Calculations on the polar Pca2₁ phase of HfO2 with 9.38 cat.% Al and 9.38 cat.% V (zero external stress, one Hf26Al3V3O64 SQS supercell, one domain, index 1 for the long axis and 3 for the polar axis, pointing along P relative to fluorite) with r²SCAN+rVV10 (remark: not checked against measurements; functionals disagree widely) yield a piezoelectric constant e33 of -1.44 C/m².

Calculations on a Be-for-As substitution (Be_As) in monoclinic arsenic triselenide (P21/c) (4e site, 3 × Se at avg. 2.42 Å, most favorable growth limit for this defect, Δμ(Be) = -1.88 eV, Δμ(As) = -0.34 eV vs. the elements) with r²SCAN+rVV10 with HSE06 band edges (remark: not checked against measurements) yield a formation energy with Fermi level at valence band top (charge +3) of 1.44 eV, a formation energy with Fermi level at valence band top (charge +1) of 1.28 eV, a formation energy with Fermi level at valence band top (charge 0) of 1.59 eV, a formation energy with Fermi level at valence band top (charge -1) of 2.01 eV and a formation energy with Fermi level in mid gap of 1.01 eV.

With PBEsol on HSE06 geometries, we obtain for an Y-for-Hf substitution next to a N-for-O substitution (Y_Hf–N_O) in monoclinic hafnium oxide (charge +3, spin 1/2, on the O site with 3 Hf at a mean 2.08 Å, about C1 symmetry, nucleus: Hf with 7 O at 2.02 to 2.26 Å and 1 N at 2.58 Å, 2.58 Å from the atom with the most spin) (remark: the isotropic part lacks core polarization) an isotropic ¹⁷⁷Hf hyperfine coupling a of 20.9 MHz and an axial ¹⁷⁷Hf hyperfine coupling b (A∥ = a + 2b) of 1.31 MHz.

Calculations on Pt on Zr's site in monoclinic ZrO2 (P21/c) (net spin 1 μB at charge -3 and 0 μB at charge -4, in a metastable form at charge -4) with r²SCAN (remark: one charge is never the lowest (negative U); it has rearranged away from the named sites) yield a mass-weighted displacement ΔQ between the charge states (-3/-4) of 6.15 amu^½ Å and a largest displacement of an atom between the charge states (-3/-4) of 0.38 Å.

Calculations on an O atom (bonded to 1 Ga and 3 Zn; 3.35 Å from the defect) at interstitial H (charge -1; as a hydroxyl; nearest metals Zn at 2.3 Å, Zn at 2.4 Å, Zn at 2.6 Å, Zn at 2.7 Å and Ga at 3.0 Å) in amorphous Ga-Zn oxide (Ga:Zn = 1:2) with LAK on r²SCAN geometries (remark: such values missed their lab check; a learned potential made the glass; metals trap two of the electrons, and in HSE06 such forms are almost never as stable as charge +1; includes a lasting rearrangement of the glass; the sign means little, as η is near 1) yield a quadrupole coupling C_Q of ¹⁷O of 2.84 MHz.

With r²SCAN+rVV10, we obtain for one Cs atom on free-standing monolayer 1T-PtSe2 with two Se vacancies, one in each face and as close as they can be (remark: this method missed its lab check) a binding energy (at its deepest site, against the free atom, positive if bound) of 3.46 eV, an energy relative to the free atom (at the transition state for passing through) of 0.12 eV, an energy relative to bulk Cs (at its deepest site) of -2.69 eV, an energy relative to bulk Cs (at the transition state for passing through) of 0.90 eV, an energy relative to an adatom on the pristine sheet (at its deepest site) of -1.24 eV and an energy relative to an adatom on the pristine sheet (at the transition state for passing through) of 2.34 eV.

With DD-PBE0 on HSE06 geometries, we obtain for a Sc-for-Al substitution next to a Ca-for-Al substitution (Sc_Al–Ca_Al) in aluminum nitride (charge 0, spin 1/2, about C1 symmetry, nucleus: Al with 4 N at 1.85 to 1.90 Å, 1.9 Å from the atom with the most spin) a quadrupole coupling eQVzz/h of ²⁷Al of 6.27 MHz and a net spin on the atom (in its Voronoi cell) of -0.005 electrons.

With TASK, we obtain for substitutional Zn on an Al site near the amorphous Al2O3/amorphous InGaZnO4 interface (1.3 Å deep in the a-Al2O3 layer measured from interface 2, bonded to 4 O) (remark: one site in one model; the glass itself may hold the carrier; the same calculation in HSE06 missed its lab check) a transition level above valence band of amorphous InGaZnO4 (0/-1) of 0.09 eV.

With r²SCAN, we obtain for Mo_i at the Frank partial (vacancy type) in silicon (Fd-3m) (Burgers vector 1/3⟨111⟩, line along ⟨110⟩, fault plane (111), core structure: 5/7 ring, with every atom fourfold, one defect per 15.4 Å of line) a distance from Mo to its nearest atom (in the bulk, charge 0) of 2.44 Å, a Löwdin charge of Mo (in the bulk, charge 0) of 0.10 e and a relaxation volume (in the bulk, charge 0) of 3.0 Å³.

Calculations on the reaction Al(CH3)3* → Al(CH3)2* + CH3* on Al/Sc-terminated Al3Sc(111) precovered with 4.3 N(CH3)2 per nm² (1.16 nm² cell) with rev-vdW-DF2 (remark: the saddle has no imaginary mode on a rigid slab; the layer rearranges into a higher form than its reference, and a lower one may exist; the barrier may be too low, as DFT didn't follow the whole path) yield a Al-C distance in the transition state (breaking bond) of 2.90 Å, a net Bader charge on the adsorbate in the transition state of -0.01 e and a zero-point correction to the forward barrier of 0.01 eV.

Calculations on the gas-phase ligand exchange Cu(P(CH3)3)(acac) + BH3 → CuH(P(CH3)3) + BH2OC(CH3)(CHC(CH3)(O)) (acac: acetylacetonate) with transition-state theory with Eckart tunneling on r²SCAN-D4//ωB97X-D3(BJ) (remark: not checked against measurements) yield a log10 of the rate constant in cm³ molecule⁻¹ s⁻¹ (100 °C, high-pressure limit) of -17.4, a log10 of the rate constant in cm³ molecule⁻¹ s⁻¹ (200 °C, high-pressure limit) of -16.6, a log10 of the rate constant in cm³ molecule⁻¹ s⁻¹ (300 °C, high-pressure limit) of -16.1 and a log10 of the rate constant in cm³ molecule⁻¹ s⁻¹ (400 °C, high-pressure limit) of -15.8.

Calculations on the product complex of the gas-phase ligand exchange MoH(O)2Br + AlH3 → MoH2(O)2 + AlH2Br (singlet) with ωB97X-D3(BJ) yield a Mo-Br distance (bond that the reaction breaks) of 2.52 Å, a Mo-Br Mayer bond order (bond that the reaction breaks) of 0.80, a Al-H distance (bond that the reaction breaks) of 3.86 Å, a Al-H Mayer bond order (bond that the reaction breaks) of 0.00, a Mo-H distance (bond that the reaction forms) of 1.68 Å and a Mo-H Mayer bond order (bond that the reaction forms) of 0.86.

With r²SCAN on HSE06 geometries, we obtain for N on Ge's site next to Si on Ge's site in diamond-cubic Ge (Fd-3m) (at the measured lattice, charge 0, spin 1/2, about Cs symmetry, nucleus: Ge with 4 Ge at 2.45 Å, 6.17 Å from the atom with the most spin, mean of 2 alike) a net spin on the atom (in its Voronoi cell) of 0.020 electrons.

With PBEsol on r²SCAN geometries, we obtain for substitutional Ge on the W site in amorphous W36Si14N50 (unweighted average over sites) (remark: not checked against measurements; a learned potential made the glass; the glass settled further at some sites) a substitution energy (against bulk Ge and bulk W) of 0.93 eV.

Calculations on MgZnO2 (space group 26, Pmc2₁) with an Mo concentration of 6.6×10²⁰ cm⁻³ on Mg sites (3.12% of them) (ordered alloy, periodic array of neutral dopants, at the undoped r2SCAN lattice, site symmetry 1, no spin-orbit coupling) with LAK on r²SCAN geometries (remark: not checked against measurements; another form is close in energy, and other methods may prefer it) yield a Fermi level above the conduction band edge of 0.698 eV.

Calculations on SiH4* → SiH3* + H* on Cl-precovered, Si-terminated Mo3Si(110) (8.9 Cl/nm²) (A = 1.35 nm²) with harmonic transition-state theory on rev-vdW-DF2 (remark: this method missed its lab check on clean surfaces' barriers; the layer rearranges into a higher form than its reference, and a lower one may exist) yield a log10 of the forward rate constant in s⁻¹ (200 °C) of -1.0, a log10 of the forward rate constant in s⁻¹ (300 °C) of 0.9, a log10 of the forward rate constant in s⁻¹ (400 °C) of 2.2, a log10 of the backward rate constant in s⁻¹ (300 °C, per site at unit coverages) of 8.3 and a log10 of the reaction probability per collision from the gas (300 °C, if the layer doesn't block it) of -11.2.

With DD-PBE0 on HSE06 geometries, we obtain for a Sc-for-Mg substitution next to an Al-for-Mg substitution (Sc_Mg–Al_Mg) in magnesium oxide (charge +1, spin 1/2, about C2v symmetry, nucleus: Sc with 6 O at 2.13 to 2.20 Å, part of the defect and with the most spin) (remark: transition-metal guests' couplings missed their lab check; the orbital term is left out, and may be large) an isotropic ⁴⁵Sc hyperfine coupling a of -82.1 MHz and an axial ⁴⁵Sc hyperfine coupling b (A∥ = a + 2b) of -37.6 MHz.

With HSE, we obtain for near-interfacial O_i defect in an a-HfO2/a-Al2O3 stack (interface 2, 3.2 Å into a-HfO2, bonds to 1 Al + 1 Hf + 1 O (q = +2) and to 1 Al + 2 Hf (q = -2)) (remark: one site in one model; a metastable level; its depth differs with its charge; this method missed its lab check) a transition level above valence band of amorphous HfO2 (-1/-2) of 1.31 eV, a transition level below conduction band of amorphous HfO2 (-1/-2) of 4.24 eV, a transition level above valence band of amorphous Al2O3 (-1/-2) of 1.06 eV and a transition level below conduction band of amorphous Al2O3 (-1/-2) of 4.38 eV.

With r²SCAN, we obtain for cadmium telluride (F-43m) (uniaxial deformation normal to the (110) planes, Poisson effect suppressed) a lowest phonon frequency (over a small supercell's wavevectors without the translations, negative if imaginary, at 12% tensile strain) of 0.99 THz and a lowest phonon frequency (over a small supercell's wavevectors without the translations, negative if imaginary, at 15% tensile strain) of 0.58 THz.

With rev-vdW-DF2, we obtain for the elementary step RhCl3* → RhCl2* + Cl* on RhAl(110) (Al/Rh termination, Rh precoverage 15.8 nm⁻²) (A = 1.01 nm²) (remark: this method missed its lab check on clean surfaces' barriers; the surface itself rearranges) an energy of the transition state relative to the gas-phase reactant of -5.08 eV.

Calculations on an In atom (bonded to 6 O; 3.48 Å from the defect) at an O vacancy holding two H (charge 0; as two H on metals; the missing O was bonded to 1 In and 2 Ga; nearest metals Ga at 2.0 Å, In at 2.1 Å, Ga at 2.5 Å, In at 3.0 Å and Ga at 3.4 Å) in amorphous mixed oxide of indium, gallium and zinc in the atomic proportions 2:3:1 with HSE06 on r²SCAN geometries (remark: such values missed their lab check, which had only other elements; a learned potential made the glass; the sign means little, as η is near 1) yield a quadrupole coupling C_Q of ¹¹⁵In of 214 MHz.

Calculations on near-interface Ga vacancy in a pseudomorphic Al0.5Ga0.5N/GaN(0001) heterostructure (Ga-polar (0001) GaN/Al0.5Ga0.5N interface 1, 4.1 Å into the Al0.5Ga0.5N, site with 4 N bonds) with r²SCAN (remark: one site in one model; the same calculation in HSE06 missed its lab check) yield an effective correlation energy U (charge -1) of 0.43 eV and an effective correlation energy U (charge -2) of 0.32 eV.

Calculations on an additional Ni atom in phosphosilicate glass (PSG) containing one P atom for every eight Si atoms (for q = -1, averaged over cells with only the lowest-energy site of each counted) with r²SCAN (remark: the glass is a bond-switching model) yield a Bader charge of Ni of 0.51 e and a net spin moment of 1 μB.

With transition-state theory on HSE06-D3(BJ)//r²SCAN+rVV10 with a ωB97M-V cluster correction, we obtain for the etch step (*Si)2SiCl2 + Cl2(g) → (*Si)SiCl3 + *SiCl (Cl2 breaking the Si-Si back bond; once the site has reacted with 1 Cl2) on Cl-covered Si0.5Ge0.5(100) surface (2×1, 1 Cl on each dimer atom) (Si site, nearest neighbors before the step: Cl 2.04 Å, Cl 2.06 Å, Si 2.33 Å, Si 2.33 Å, bond broken: 2.33 Å, cell area: 1.22 nm²) (remark: r2SCAN+rVV10 missed its lab check on barriers; a higher saddle may lie on the way; a lower path may exist; includes the strain of a crowded layer; one random arrangement of the alloy) a log10 of the rate of crossing the barrier in s⁻¹ (from the gas at 1 Torr, per free site, 25 °C) of -20.6, a log10 of the rate of crossing the barrier in s⁻¹ (from the gas at 1 Torr, per free site, 250 °C) of -10.8, a log10 of the rate of crossing the barrier in s⁻¹ (from the gas at 1 Torr, per free site, 600 °C) of -5.4, a log10 of the rate constant of crossing the barrier in s⁻¹ (from the adsorbed state, 25 °C) of -13.8 and a log10 of the rate constant of crossing the barrier in s⁻¹ (from the adsorbed state, 250 °C) of -3.0.

With r²SCAN, we obtain for the Σ3 (111) symmetric tilt grain boundary about [1-10] in f.c.c. Au (elongated perpendicular to the interface at 0 K, in-plane lattice constrained, 12-site bicrystal, least width 2.9 Å, interfaces separated by 14 Å, 450 eV cutoff) (remark: not checked against measurements; a rearranged structure's, as it gave way in part first, so it may depend much on the loading steps; usually a few % past an instability) an ideal tensile strength (the highest normal stress) of 11.7 GPa.

Calculations on the gas-phase dissociation GeCl2(NEtMe) → GeCl(NEtMe) + Cl with CCSD(T)//ωB97X-D3(BJ) (remark: not checked against measurements) yield a bond dissociation energy at 0 K of 1.90 eV.

Calculations on the recoil ejection of TiF from the surface of pristine TiN(100) after an uptake of 8.4 F atoms nm⁻² (one run with TiF recoiling as a unit at an initial 10.97 eV along the outward normal, bound to the surface by 5 Ti–N bonds, its Ti starting 1.77 Å below the uppermost atom, 0.71 nm² supercell at 0 K) with r²SCAN molecular dynamics yield a force pulling the TiF back (at 9.38 fs) of 2.61 eV/Å, a force pulling the TiF back (at 19.57 fs) of 3.81 eV/Å, a force pulling the TiF back (at 30.59 fs) of 3.83 eV/Å, a force pulling the TiF back (at 43.28 fs) of 1.72 eV/Å, a force pulling the TiF back (at 55.18 fs) of 1.11 eV/Å and a force pulling the TiF back (at 70.03 fs) of 0.88 eV/Å.

With r²SCAN, we obtain for an O vacancy near the interface of SiO2 on Si0.75Ge0.25(110) strained to Si (3.4 Å into the amorphous SiO2 from interface 2, at a site bonded to 2 Si) (remark: one site in one model; one charge is only metastable; its rebonding leaves an atom further out short of a bond; the same calculation in HSE06 missed its lab check) a transition level above valence band of Si0.75Ge0.25 (+2/0) of -0.62 eV.

Calculations on the precursor complex in the gas-phase ligand metathesis of TaH2Cl3 with BH3 giving TaH3Cl2 and BH2Cl (S = 0) with ωB97M-V//ωB97X-D3(BJ) (remark: not checked against measurements) yield an enthalpy at 298 K relative to the separated reactants of -168.9 kJ/mol.

With RPBE//rev-vdW-DF2, we obtain for the reaction IrCp(CO)2* → Ir(CO)2* + (Cp)* on Ir(100) (remark: this method puts whole depositions too far uphill; an adsorbate's ring lies on the surface, and has nearly left its metal) a reaction energy (each species adsorbed separately) of -0.87 eV.

With PBEsol on HSE06 geometries, we obtain for Sc on Ga's site next to a vacancy of Ga in wurtzite GaN (P63mc) (charge -2, spin 1/2, about C1 symmetry, nucleus: Ga with 4 N at 1.92 to 1.96 Å, 1.92 Å from the atom with the most spin, the higher in isotropic coupling's size of 2 such) a quadrupole coupling eQVzz/h of ⁶⁹Ga of 13.5 MHz and a net spin on the atom (in its Voronoi cell) of -0.001 electrons.

With r²SCAN, we obtain for an O atom (bonded to 2 In and 2 Zn; 3.12 Å from the defect) at interstitial H (charge -1; as a hydroxyl; nearest metals Zn at 2.4 Å, Zn at 2.5 Å, In at 2.7 Å, In at 2.9 Å and In at 3.0 Å) in amorphous mixed oxide of indium, gallium and zinc in the atomic proportions 2:1:2 (remark: such values missed their lab check; a learned potential made the glass; it may ionize in a larger cell; metals trap two of the electrons, and in HSE06 such forms are almost never as stable as charge +1; includes a lasting rearrangement of the glass) a quadrupole coupling C_Q of ¹⁷O of -1.62 MHz and a field-gradient asymmetry η of 0.76.